At the r²SCAN+rVV10//rev-vdW-DF2 level, SiCl/Rh(211) (1.07 nm² cell) (remark: the slab's lower magnetic state isn't used) shows a ΔEf per adsorbate at θ = 0.9 nm⁻² (ref. SiH4(g), HCl(g), H2(g)) of -3.98 eV, a ΔEf per adsorbate at θ = 2.8 nm⁻² (ref. SiH4(g), HCl(g), H2(g)) of -3.96 eV, a ΔEf per adsorbate at θ = 3.7 nm⁻² (ref. SiH4(g), HCl(g), H2(g)) of -3.82 eV, a ΔEf per adsorbate at θ = 5.6 nm⁻² (ref. SiH4(g), HCl(g), H2(g)) of -3.47 eV, a ΔEf per adsorbate at θ = 7.5 nm⁻² (ref. SiH4(g), HCl(g), H2(g)) of -3.29 eV and a ΔEf per adsorbate at θ = 9.4 nm⁻² (ref. SiH4(g), HCl(g), H2(g)) of -3.05 eV.
At the RPBE//rev-vdW-DF2 level, atomic N adlayer on Si-terminated NbSi2(10-12) (1.53 nm² cell) (remark: not checked against measurements; the surface itself rearranges; lies above a mixture of thinner and denser layers in rev-vdW-DF2) shows an E_f per adsorbate at 7.8 nm⁻² (average, referenced to N2(g)) of -0.42 eV and an E_f per adsorbate at 9.8 nm⁻² (average, referenced to N2(g)) of -0.35 eV.